Computed values

L12 Fe3Al (Pm-3m, cubic), spins alternating (111) planes by WC (remark: doubtful: it includes the strain energy of another functional's geometry) → total energy with respect to the ferromagnetically initialised solution 141.3 meV per Fe atom
Hg2AsCl (R3m) by PW91 → N(E) within ~0.2 eV of EF 0.165 states/eV per atom
Ag2SnCSiO7 (P21/m) by PBEsol (remark: doubtful) → reciprocal of the direction-averaged inverse hole effective mass 4.729 m0
MoCrC2Te2 (P2/m) by r²SCAN → N(E) within ~0.2 eV of EF 0.397 states/eV per atom